Simulation summary

Compound	Space group	System	Functional	Remark	Substitution energy [eV]
triclinic In2ZnS2Se2	P1	P dopant on a S site (site 2 of 2), 1 in every 10 substituted	SevenNet-0 (machine-learned potential)	-	1.28
orthorhombic SnPb5S3Se3	Pmm2	Cl dopant on a S site (site 1 of 3), 1 in every 12 substituted	r2SCAN+rVV10	doubtful	-0.46